Calculated properties

Formula, System, Method, Remark, Result
tellurium replacing silicon at the interface between TiSi(001) and Si(111), 1.95 × 10¹⁴ atoms per square centimeter, r2SCAN, the contact is strongly strained; a lone dopant may differ; an idealized interface; this method failed its lab check, relative energy when substituting for Si in the bulk-like region of Si (main interface site = 0) 1.37 eV; energy at the substitutional site in the sixth Si atomic layer relative to the main interface site 1.32 eV; energy difference ΔE (substitutional site in the 3rd Si atomic plane minus main interfacial site) 0.95 eV; energy change on moving the impurity from the main interface site to a substitutional site in the first silicon atomic layer 0.08 eV; energy on the Si site in the first atomic layer of TiSi relative to the main interface site 0.00 eV; energy for Si-site substitution in the second TiSi atomic layer with respect to the main interfacial site 0.65 eV
"interfacial aluminum impurity on silicon lattice sites, NiSi(001) on Si(001)", 1.12 × 10¹⁴ atoms per square centimeter, r2SCAN, the contact is strongly strained; an idealized interface; this method failed its lab check, relative energy when substituting for Si in the bulk-like region of Si (main interface site = 0) 1.44 eV; energy at the substitutional site in the seventh Si atomic layer relative to the main interface site 1.37 eV; energy difference ΔE (substitutional site in the 3rd Si atomic plane minus main interfacial site) 0.92 eV; energy change on moving the impurity from the main interface site to a substitutional site in the first silicon atomic layer 0.16 eV; interfacial interstitial energy relative to the main interface site 0.02 eV; energy for Si-site substitution in the second NiSi atomic layer with respect to the main interfacial site 0.00 eV
Ti substituting for Si at the Si(001)/SiO2 interface (abrupt model), 1.69 × 10¹⁴ atoms per square centimeter, r2SCAN, another sort of site lies lower; energies inside the oxide are probably several eV too high; an idealized interface; this method failed its lab check, energy at the Si site in bulk SiO2 relative to the main interface site 0.21 eV
Sn in place of Ga at the interface of Pt(311) on GaN(10-10), 2.02×10¹⁴ per cm², r2SCAN, a lone dopant may differ; an idealized interface; this method failed its lab check on Si and Ge, energy at the Ga site in bulk GaN relative to the main interface site 2.29 eV; relative energy (Ga-site substitution in the 6th GaN atomic layer vs. main interfacial site) 1.77 eV; energy of the impurity replacing Ga in the third atomic layer of GaN with respect to the main interface site 1.11 eV; energy for Ga-site substitution in the second GaN atomic layer with respect to the main interfacial site 0.70 eV; energy on the Ga site in the first atomic layer of GaN relative to the main interface site 0.00 eV